Calculations on the (001) surface of C4H3KN2O4 (C2/c) (ending in H over CO) with r2SCAN+rVV10 yield a surface energy γ of 0.16 J/m².
With RPA+ on HSE06's orbitals, we obtain for H hopping between interstitial positions in zinc-blende CdTe (1+ charge state) (remark: this method missed its lab check) a migration energy for three-dimensional diffusion of 0.69 eV.
Calculations on an AuTe2Cl(0 1 0) slab (Cmcm) (outermost layer Cl, subsurface 2 Te) with r2SCAN+rVV10 yield an isotropic surface stress f (tensile positive) of 0.5 N/m.
With r²SCAN, we obtain for the (1 0 1) facet of La-Mg-Rh compound LaMg4Rh (Pmma) (outermost layer Mg, subsurface La) an electron work function of 3.32 eV.
Calculations on B on C's site in C22H14 (P21) (site 2a at 0.18 0.66 0.23) with r2SCAN+rVV10 with HSE06 band edges yield an unpaired-electron count n_unp at a net charge of 0 of 1 and an unpaired-electron count n_unp at a net charge of -1 of 0.00.
Calculations on a random alloy of W0.119Mo0.881S2 (P63/mmc) with r2SCAN+rVV10 yield a mixing enthalpy of -0.7 meV per atom, an enthalpic interaction parameter of -0.019 eV per shared site, a crystallographic density D_x of 5.22 g cm⁻³ and an excess volume relative to Vegard's law of 0.0 %.
With HSE, we obtain for the Ca-vacancy pair (CaAl–VN) in wurtzite AlN (P6_3mc) an E_b (positive if bound) for Ca_Al^{×} + Vac_N^{••} ⇌ (Ca_Al–Vac_N)^{••} of 2.98 eV, an E_b (positive if bound) for Ca_Al^{×} + Vac_N^{•} ⇌ (Ca_Al–Vac_N)^{•} of 2.39 eV, an E_b (positive if bound) for Ca_Al′ + Vac_N^{•} ⇌ (Ca_Al–Vac_N)^{×} of 1.65 eV, an E_b (positive if bound) for Ca_Al′ + Vac_N^{×} ⇌ (Ca_Al–Vac_N)′ of 1.28 eV and an E_b (positive if bound) for Ca_Al′ + Vac_N′ ⇌ (Ca_Al–Vac_N)′′ of 0.83 eV.
With r2SCAN with HSE06 band edges, we obtain for Zr at the Y position (ZrY) in Y2MoO3(SeO3)3 (P-1) (site 2i at 0.2 0.18 0.17) (remark: further charges may be stable) a transition level ε(+1/0) measured from the VBM of 3.21 eV and a donor ionization energy (+1/0) of 0.98 eV.
With r²SCAN, we obtain for the F-Na pair (FO–NaSn) in tetragonal SnO a relative energy of the most stable configuration found at 4.24 Å separation (q = 0, closest pair set to zero) of 0.38 eV and a relative energy of the most stable configuration found at 4.41 Å separation (q = 0, closest pair set to zero) of 0.24 eV.
Calculations on S at the P position (SP) in RhSbP (P2_1/c) with r2SCAN with HSE06 band edges (remark: further charges may be stable) yield a transition level ε(+1/0) measured from the VBM of 0.61 eV and a donor ionization energy (+1/0) of 0.12 eV.
With r2SCAN+rVV10 with HSE06 band edges, we obtain for Br on S's site in ottemannite Sn2S3 (Pnma) (site 4c at 0.28 0.25 0.71, in the growth that favours it most) a defect formation energy of the +1 charge state for E_F at the valence band edge of -0.09 eV and a defect formation energy of the -1 charge state for E_F at the valence band edge of 1.83 eV.
With r2SCAN with HSE06 band edges, we obtain for Sn at the Bi position (SnBi) in barium bismuth oxide Ba2Bi2O5 (P2_1/c) (in the growth that favours it most) a formation energy with the Fermi level at midgap of 1.08 eV.